Simulation summary

r2SCAN+rVV10 predicts that monoclinic ordered Ba₀.₅Sr₀.₅Al₄Te₇ (C2) has a magnetic moment of 0.0 μB/atom.
r2SCAN meta-GGA gives orthorhombic In5 Sc3 Sn4 (Pmmm) a magnetic moment of 0.0 μB/atom.
r2SCAN+U predicts that monoclinic Co2 F5 (C2) (remark: the magnetic order is undecided) has a magnetic moment of 0.6 μB/atom.
r2SCANh gives ilmenite-type magnesium metagermanate (R3̄) a magnetic moment of 0.0 μB/atom.